transition-state theory on optB88-vdW//r2SCAN+rVV10 run on β-Si3N4(0001) with 6.0 OH/nm² and 6.0 NH/nm², reaction O-H* + Mo(NtBu)2(NMe2)2 → O-Mo(NtBu)2(NMe2)* + HNMe2 (Mo(NtBu)2(NMe2)2 = bis(tert-butylimido)bis(dimethylamido)molybdenum), 10 Pa gas pressure, 1.50 nm² cell (remark: r2SCAN+rVV10 missed its lab check on sticking probabilities; a lower path may exist; the saddle may be that of another motion; the slab has a lower form) finished: Arrhenius activation energy of the reaction from the adsorbed state (250 °C) = 0.08 eV, log10 of the rate constant of the reaction from the adsorbed state in s⁻¹ (250 °C) = 11.0, log10 of the reverse rate constant in s⁻¹ (250 °C) = 9.5, log10 of the reaction probability per collision (250 °C) = 0.0
transition-state theory on HSE06-D3(BJ)//r2SCAN+rVV10 run on SiOCH model surface of methylated a-SiO2 (2.8 Si-CH3/nm², 1.4 OH/nm²), reaction C3H9Si* + H2 → C3H10Si + H* at a full inhibitor layer of (diethylamino)trimethylsilane (bound by SiMe3(NEt2) + H* → SiC3H9* + C4H11N; 0.7 per nm²), 10 Pa gas pressure, 1.45 nm² cell (remark: r2SCAN+rVV10 missed its lab check on layers' densities and losses; one patch of a glass that a learned potential made; the slab may have a lower form) finished: Arrhenius activation energy of the reaction from the adsorbed state (250 °C) = 2.62 eV, log10 of the rate constant of the reaction from the adsorbed state in s⁻¹ (250 °C) = -14.7, log10 of the reverse rate constant in s⁻¹ (250 °C) = -3.9, Arrhenius activation energy of desorption of the gaseous product (250 °C) = 0.45 eV, log10 of the rate constant of desorption of the gaseous product in s⁻¹ (250 °C) = 11.3, log10 of the reaction probability per collision (250 °C) = -27.4